{"compound": "Sr₃PbO₄", "space_group": "Amm2", "method": "r²SCAN+rVV10", "mean distance from Sr to its 4 nearest neighbours [Å]": 2.574}
{"compound": "Sr3Ga2As4", "space_group": "C2/c", "method": "HSE06", "mean distance from Sr to its 4 nearest neighbours [Å]": 3.150}
{"compound": "ordered Sr₁.₅Ca₂.₅RuN₄", "space_group": "P1", "method": "r2SCAN", "mean distance from Sr to its 4 nearest neighbours [Å]": 2.570}